Within rev-vdW-DF2, Nb₅S₂ (space group I4/mmm, tetragonal) is found to have an average volume per atom of 17.0 Å³ per atom.
Within r2SCAN0, Hf₇Sn₈RuF₄₈ (space group I4/mmm, tetragonal) (remark: the magnetic order is undecided) is found to have a net magnetic moment μ of 0.03 μ_B/atom.
Within r2SCAN+rVV10, melilite-type Ba₂MgGe₂O₇ is found to have an E_form of -2.64 eV/atom.
the (010) CaLaFeSnO₆ surface (space group Pc, monoclinic) was studied in r2SCAN, where its specific surface energy equals 1.21 J/m².
the (20-1) HfZr₄O surface (space group C2/c, monoclinic) was studied in r2SCAN+rVV10, where its WF equals 4.28 eV.
Within the single-layer tool (HSE06, on r2SCAN+D4's structure), ordered GeTe₀.₇₅Se₀.₂₅ (space group P-1, triclinic) is found to have a HSE06 band gap of the free-standing monolayer of 1.25 eV.
the (103) Ni₂Pt₃ surface (space group I4/mmm, tetragonal) was studied in r2SCAN, where its specific surface energy equals 1.97 J/m².
NaMn₄N₄ (space group I4/m, tetragonal) was studied in r2SCAN, where its E_form equals -0.52 eV/atom.